Simulation summary

1. Ru2Al3 (I4/mmm), Cl_i defect, energetically preferred site, Cl with 2 Al and 4 Ru neighbors: r2SCAN (remark: rough, from a coarse k-mesh) relaxation volume 21.6 Å³
2. one Cr atom on free-standing monolayer h-BN with a six-atom hole (one ring) whose 6 rim atoms each carry one H: RPBE on r2SCAN+rVV10 geometries (remark: not checked against measurements) barrier to pass through the sheet from where it lands 1.01 eV
3. amorphous SiO2 surface at a coverage of 4.1 OH per nm², surface Si atom (bonded to 3 O, and to N of the adsorbate; 1.7 Å below the adsorbate-free surface's top heavy atom) beside the adsorbed product of the step OH* + aniline → NHPh* + H2O, 0.69 nm⁻² coverage: PBEsol ΔSCF on r2SCAN+rVV10 geometries (remark: its lab check passed, but had no case like this; one small patch, and a learned potential made the glass; the surface is metastable, as it has a lower form; the product may have lower forms) core-level Si 2p3/2 binding energy (from the vacuum level of the adsorbate-free surface, calibrated to one measured line) 108.29 eV, core-level Si 2p3/2 binding-energy shift (relative to the substrate's own line) -0.30 eV
4. bare (010) surface of NiSi (space group Pnma, b < a and b < c), C atom (bonded to 2 F and C, and to Si of the surface; one of 2 alike) of intact adsorbed hexafluorobutadiene, 0.89 nm⁻² coverage: RPBE ΔSCF on r2SCAN+rVV10 geometries (remark: its lab check passed, but had no case like this; the thin slab distorts; the surface is metastable, as it has a lower form; at best metastable, as a reacted form is lower) core-level C 1s binding energy (from the Fermi level, calibrated to one measured line) 288.16 eV